Calculated properties

| Crystal | Symmetry | Case | Functional | Remark | Zr-91 spin-dipolar hyperfine constant A$_{dip}$ (A∥ = A$_{iso}$ + 2A_dip) [MHz] |
|---|---|---|---|---|---|
| monoclinic O$_2$Zr | P2$_1$/c | hydrogen in an interstitial position adjacent to fluorine in an interstitial position, charge +1, spin 1/2, about C1 symmetry, nucleus: Zr with 7 O at 2.05 to 2.28 Å, 4.29 Å from the atom with the most spin | DD-PBE0 on HSE06 geometries | the isotropic part lacks core polarization | -2.94 |
| HfO$_4$Zr | Pc | zirconium-site aluminum, polar orthorhombic phase, Hf and Zr in alternate (001) planes, charge 0, spin 1/2, about C1 symmetry, nucleus: Zr with 7 O at 2.03 to 2.31 Å, 4.79 Å from the atom with the most spin | DD-PBE0 on HSE06 geometries | a lower, rearranged state exists; the isotropic part lacks core polarization | -0.68 |